Simulation summary

Ru₃Ir in Imm2, #44 by DFT (r2SCAN) → volume 13.7 Å³/atom
PdAu2Sn4 in C2/m by DFT (r2SCAN) → volume 23.0 Å³/atom
Ca2Zn3Ge in Pmc21 by PET-OMat-S (machine-learned potential) → volume 21.2 Å³/atom
Sr₃CoC₃N₃ in P6₃/m, #176 by r²SCAN50 → volume 17.2 Å³/atom
Ca₂Cu in Pnma, #62 by DFT (r2SCAN) → volume 30.6 Å³/atom
Ga8Te3Se5 in Cm by rVV10 → volume 27.9 Å³/atom
CsMo₃S₃ in P6₃/m, #176 by PET-MAD-S 1.6 (machine-learned potential) → volume 24.4 Å³/atom
Sc₆Zn₇ in R3̄m, #166 by DFT (PBEsol) → volume 17.6 Å³/atom
ordered AlP₀.₅As₀.₅ in I4̄2d, #122 by PET-MAD-S 1.6 (machine-learned potential) → volume 21.7 Å³/atom
Zn₅HgTe₆ in P31m, #157 by MACE-MPA-0+D3(BJ) (machine-learned potential) → volume 29.7 Å³/atom
Y8C2BiSb3 in Amm2 by MACE-MPA-0 (machine-learned potential) → volume 25.9 Å³/atom
MnZn4Ga8 in Immm by DFT (PBEsol) → volume 15.5 Å³/atom
ordered Rb₂KAs₀.₇₅P₀.₂₅ in Imm2, #44 by DFT (PBEsol) → volume 39.1 Å³/atom
YPd₂Sb in P6₃/mmc, #194 by SevenNet-0 (machine-learned potential) → volume 20.7 Å³/atom
cubic perovskite KUO₃ by SevenNet-l3i5 (machine-learned potential) → volume 16.2 Å³/atom
SrScAgTe₃ in Cmcm, #63 by PET-OMat-S+D3(BJ) (machine-learned potential) → volume 27.9 Å³/atom